{"formula": "HfZrO4", "sg": "Pc", "case": "N on O's site next to Si on Hf's site, an ordered alloy, in its lowest form at each charge", "xc": "HSE06", "remark": "not checked against measurements", "lowest principal value of the elastic dipole (positive if it expands the crystal) (charge -1, Fermi level at the valence band top) [eV]": 8.2, "middle principal value of the elastic dipole (positive if it expands the crystal) (charge -1, Fermi level at the valence band top) [eV]": 9.8, "highest principal value of the elastic dipole (positive if it expands the crystal) (charge -1, Fermi level at the valence band top) [eV]": 14.7}
{"formula": "amorphous In-Ga mixed oxide with a molar In-to-Ga ratio of 3:1", "case": "O atom (bonded to 3 In; 3.97 Å from the defect) at an O vacancy (charge +2; the missing O was bonded to 4 In and 1 Ga; nearest metals Ga at 2.2 Å, In at 2.2 Å, In at 2.4 Å, In at 2.5 Å and In at 2.6 Å)", "xc": "r²SCAN", "remark": "not checked against measurements; a learned potential made the glass; includes a lasting rearrangement of the glass; without the cell's charged background, about 0.2 eV higher per unit of positive charge; with the core hole its sign may differ", "initial-state O 1s binding-energy shift (relative to its element's mean in the defect-free film) [eV]": -0.18, "initial-state O 1s binding-energy shift (relative to the same atom without the defect) [eV]": 0.10}
{"formula": "one iridium atom on an unsupported, defect-free monolayer of 1H-WS2", "case": "adsorption geometry, 81-atom sheet under periodic boundary conditions", "xc": "r²SCAN+rVV10", "highest filled level relative to the vacuum (on the atom's side) [eV]": -5.26, "lowest empty level relative to the vacuum (on the atom's side) [eV]": -4.90}
{"formula": "epitaxial Al film lattice-matched in plane to bare W-terminated WC(0001)", "xc": "RPBE", "remark": "the same calculation in r2SCAN+rVV10 missed its lab check on wetting", "energy per atom to add monolayer 1 from the unstrained bulk metal (negative if it wets) [eV]": -0.68, "energy per atom to add monolayer 2 from the unstrained bulk metal [eV]": -0.28, "energy per atom to add monolayer 3 from the unstrained bulk metal [eV]": -0.02, "change in surface energy from the first monolayer, against the bulk metal [J/m²]": -1.48, "binding energy per atom of the first monolayer against free atoms (positive if bound) [eV]": 3.83}
{"formula": "gallium nitride", "sg": "P6_3mc, hexagonal", "case": "Mn substituting for Ga at a mixed (a+c) threading dislocation, 1/3⟨11-23⟩(1-100) slip system, dislocation line along [0001], lowest-energy core configuration found, 1 defect per 10.4 Å of dislocation length", "xc": "r²SCAN", "remark": "this method missed its lab check in Si; may not be converged with the cell's size", "binding energy to the dislocation (positive if they attract, charge 0) [eV]": 1.76, "binding energy to the dislocation (positive if they attract, charge +2) [eV]": 2.45, "binding energy to the dislocation (positive if they attract, charge +1) [eV]": 1.75, "binding energy to the dislocation (positive if they attract, charge -1) [eV]": 1.25}
{"formula": "aqueous cleavage of the Si-O bond of Si-OH at a corner of the cage Si4O6, whose other corners bear H (a cluster model of SiO2) by HF", "case": "3 added explicit waters, c(etchant) = 1 mol/L, along the associative path", "xc": "ωB97M-V/SMD//B3LYP-D4", "remark": "this method missed its lab check", "Gibbs energy of the reactant complex relative to the separated reactants (25 °C) [kJ/mol]": 29.1, "Gibbs energy of the first transition state relative to the separated reactants (Si-F forms, 25 °C) [kJ/mol]": 42.9, "Gibbs energy of the first intermediate relative to the separated reactants (adduct, 25 °C) [kJ/mol]": 25.4, "Gibbs energy of the second transition state relative to the separated reactants (H transfer, 25 °C) [kJ/mol]": 28.2, "Gibbs energy of the second intermediate relative to the separated reactants (adduct, 25 °C) [kJ/mol]": 17.0, "Gibbs energy of the third transition state relative to the separated reactants (Si-O forms, 25 °C) [kJ/mol]": 33.6}
{"formula": "amorphous SiO2 with 4.1 Si-CH3 per nm²", "case": "recoil ejection of CH3 from the surface, kick along the outward normal to the group CH3 as a whole, which has 1 C-Si bond to the surface and whose C lies 0.82 Å below the highest atom, 1.45 nm² cell at 0 K, one trajectory after a recoil of 4.993 eV", "xc": "r²SCAN molecular dynamics", "remark": "a learned potential made the glass", "kinetic energy of the CH3 along the normal (at 6.85 fs) [eV]": 3.79, "kinetic energy of the CH3 along the normal (at 14.71 fs) [eV]": 2.18, "kinetic energy of the CH3 along the normal (at 26.71 fs) [eV]": 0.96, "kinetic energy of the CH3 along the normal (at 43.21 fs) [eV]": 0.50}
{"formula": "reaction of MoF6 with SiH4 to form Mo(SiH3)F5 and HF in the gas phase", "xc": "CCSD(T)//ωB97X-D3(BJ)", "remark": "not checked against measurements", "reaction enthalpy at 298 K [kJ/mol]": 66.8}
{"formula": "silicon", "case": "interstitial niobium atom, charge +1, spin 1, about C3v symmetry, nucleus: Si with 4 Si at 2.34 to 2.46 Å and 1 Nb at 2.81 Å, 2.81 Å from the atom with the most spin, mean of 3 alike", "xc": "PBEsol on HSE06 geometries", "remark": "sensitive to the k-mesh", "net spin on the atom (in its Voronoi cell) [electrons]": 0.045}
{"formula": "gas-phase reaction ZrCl3(OEt) → ZrCl3(OH) + C2H4", "xc": "ωB97M(2)//PBE0-D3(BJ)", "remark": "not checked against measurements", "reaction enthalpy at 298 K [kJ/mol]": 76.9}
{"formula": "the reaction Ta(CH3)3Cl2* + H* → Ta(CH3)3Cl* + HCl* on Al-terminated Al3Ta(110)", "xc": "RPBE//rev-vdW-DF2", "remark": "this method puts whole depositions too far uphill; an adsorbed state has a lower form, perhaps behind a barrier", "reaction energy (each species adsorbed separately) [eV]": 0.10}
{"formula": "GaMe3 adsorbed on bare cubic TaN(100), distorted", "case": "coverage 0.65 per nm², intact", "xc": "vdW-DF2", "remark": "the thin slab distorts; the surface is metastable, as it has a lower form", "shortest bond from adsorbate Ga to surface N [Å]": 2.20}
{"formula": "Zn(acac) adsorbed on Rh(111)", "case": "acac: acetylacetonate", "xc": "r²SCAN+rVV10//rev-vdW-DF2", "remark": "the same calculation in rev-vdW-DF2 missed its lab check; the slab's lower magnetic state isn't used", "formation energy (against Zn(s), CH4(g), H2O(g) and H2(g)) [eV]": 3.83}
{"formula": "one Cs atom on free-standing monolayer h-BN with a single N vacancy", "case": "where it lands from above, in a periodic sheet of 71 atoms", "xc": "r²SCAN+rVV10", "highest filled level relative to the vacuum (on the atom's side) [eV]": -2.63, "lowest empty level relative to the vacuum (on the atom's side) [eV]": -0.65}
{"formula": "a-InGaZnO (In:Ga:Zn = 4:2:3) with one O atom replaced by F", "case": "host O site (original neighbors: Ga 1.83 Å, Zn 2.03 Å, In 2.18 Å), Fermi level: CBM, references: 1/2 F2, 1/2 O2", "xc": "HSE06 (relaxed in HSE06)", "remark": "a learned potential made the glass; not checked against measurements; one site in one model", "formation energy (charge +1) [eV]": -1.05, "formation energy (charge -1) [eV]": 1.03}
{"formula": "diamond (carbon)", "case": "nitrogen substitutional, charge state q = 0, spin S = 1/2", "xc": "r²SCAN", "displacement of N from the lattice site [Å]": 0.23}